Simulation summary

When gaseous MoHCl3(thf)2 (thf: tetrahydrofuran) is calculated with PBE0-D3(BJ), the Bader charge of the central Mo atom is 1.89 e.